Within transition-state theory on ωB97M-V//r2SCAN+rVV10, butylphosphonic acid adsorbed on methylated amorphous SiO2 with 2.8 Si-CH3/nm² and 1.4 OH/nm² (model of SiOCH) (in-plane cell area 1.45 nm²) (remark: not checked against measurements; one patch of a glass that a learned potential made; the slab may have a lower form) is found to have an Arrhenius parameter E_a of molecular desorption at 250 °C of 1.20 eV, a log10 of the rate constant for non-dissociative desorption in s⁻¹ at 150 °C of 5.1, a log10 of the rate constant for non-dissociative desorption in s⁻¹ at 250 °C of 7.9, a log10 of the rate constant for non-dissociative desorption in s⁻¹ at 350 °C of 9.7 and a log10 of the rate constant for non-dissociative desorption in s⁻¹ at 450 °C of 11.0.